Calculated properties

r²SCAN+rVV10//rev-vdW-DF2 predicts that CH3CCH adsorbed on Al-terminated D023-ZrAl3(110) (remark: the same calculation in rev-vdW-DF2 missed its lab check) has an adsorption energy, with more negative values meaning stronger binding of -2.59 eV and an energy of formation from CH<sub>4</sub>(g) and H<sub>2</sub>(g) of 2.72 eV.